Simulation summary

| crystal | space group | case | method | remark | result |
|---|---|---|---|---|---|
| CrHfAs2 | P-3m1 | (0001) plane strained biaxially by +1% | PBEsol+DMFT | - | long-time d-shell moment in the paramagnet (maximum over sites) 3.284 μB; largest unscreened (instantaneous) d-shell local moment 3.538 μB |
| Rb2BiIO6 | Fm-3m | in the K2BiIO6 lattice | PBE0 | - | theoretical E_g^dir 4.046 eV |
| CaBiAsO6 | P312 | -1% biaxial strain in the (11-20) plane | HSE06 | - | theoretical E_g^dir 3.457 eV |
| InGaB2N4 | I-42m | at 4.5 GPa | PBEsol | - | V/N 9.0 Å^3/atom |
| ZnGa2STe2Se | P1 | (100) plane strained biaxially by -0.8% | r²SCAN | - | maximum first-shell bond length around sulfur 2.378 Å; strain along the (100) plane normal 0.609 % |
| NiYScSiO6 | R3 | - | SCAN | - | magnetic moment 0.20 Bohr magnetons per atom |
| AcRhH6 | R-3m | - | PBEsol+SOC | - | formation energy per atom -0.53 eV atom⁻¹ |
| Hf2CrN | P-3m1 | - | AM05 | - | average DOS within approximately ±0.4 eV of the Fermi level 0.653 states/eV per atom; maximum spin magnetic moment on a single atom 2.063 μB |
| Al2PSb | R3m | at 1 GPa | PBEsol | - | V/N 24.3 Å^3/atom |
| LaRhNiZn | R3m | - | PBEsol | without LO-TO splitting | ω_max(Γ) 245 cm^-1 |
| In2GaSb3 | I-4m2 | - | PBEsol | without LO-TO splitting | ω_max(Γ) 201 cm^-1 |
| AuCu2SiS4 | I-42m | - | r²SCAN+D3(BJ) | - | average DOS within approximately ±0.2 eV of the Fermi level 0.648 states/eV per atom |
| ordered Ga0.5Al0.5Sb | Pmm2 | - | r²SCAN+D4 | - | harmonic mean of the directional hole effective masses 0.139 m_0 |
| ordered CsSnBr0.5Cl2.5 | Cm | - | r²SCAN | - | average distance from the Sn site to its 6 nearest neighbors 2.923 Å |
| TeSe2 | C2 | at p = 4 GPa | r²SCAN+D3(BJ) | - | V/N 25.1 Å^3/atom |
| Rb2Mg2AsBi | P4mm | - | r²SCAN | without LO-TO splitting | ω_max(Γ) 267 cm^-1 |
| K2TlGaSe6 | Cm | - | PET-OMAD-S (machine-learned potential) | - | compression modulus 17 GPa |
| NbNi2 | Immm | +2.4% biaxial strain in the (001) plane | r²SCAN+rVV10 | - | average DOS within approximately ±0.2 eV of the Fermi level 0.690 states/eV per atom; mean Fermi speed 3.795 10⁵ m/s; ΔE vs. the undeformed cell 15.86 meV per atom; mean in-plane normal stress in the tension-positive convention 8.170 GPa |
| NaAlSbH | P63mc | - | PBEsol | - | static dielectric constant κ 13.4 |
| Sr2ScRuO6 | Fm-3m | - | PBEsol | not the ground state | compression modulus 163 GPa |
| BaSrBiI | R3m | - | HSE06 | - | ρ_calc 5.236 g/cm3; mean nearest-neighbor separation 3.446 Å; lattice parameter a 5.029 Å; unit-cell parameter c 24.37 Å; average distance from the Bi site to its 6 nearest neighbors 3.390 Å |
| V6ZnAu | Pm-3 | - | HSE06 | - | magnetic moment 0.65 Bohr magnetons per atom |
| AgIn2BiI6 | R3 | - | PBEsol | - | harmonic mean of the directional hole effective masses 1.006 m_0; modulus of rigidity (Hill average) 3.84 GPa; E_Hill 10.88 GPa; elastic modulus C11 28.39 GPa; elastic modulus C12 22.77 GPa |
| Sr2Sn | Fm-3m | - | PET-OMat-S (machine-learned potential) | - | compression modulus 24 GPa |
| La2AuCu | Pm | - | SG4 | - | V/N 25.3 Å^3/atom |
| Zr6Ga2FeN3 | C2/m | - | HSEsol | - | V/N 15.6 Å^3/atom |
| ordered Cd0.2Hg0.4Zn0.4Se | R3m | ε_biax = +3.6% in the (0001) plane, all other strains zero | r²SCAN+D4 | - | theoretical energy gap 0.22 eV |
| Ba2PdH4 | I4/mmm | - | r²SCAN | - | V/N 17.8 Å^3/atom |
| BaCuSnGe2 | I4mm | - | AM05 | - | theoretical energy gap 0.00 eV |
| Cs2AgI | R3m | - | B3PW91 | - | theoretical energy gap 2.52 eV |
| B2 CoGa | Pm-3m | - | PBEsol+SOC | - | average DOS within approximately ±0.4 eV of the Fermi level 0.616 states/eV per atom |
| Mg2NiIr | Fm-3m | - | vdW-DF2 | - | average DOS within approximately ±0.2 eV of the Fermi level 0.447 states/eV per atom; mean Fermi speed 5.955 10⁵ m/s |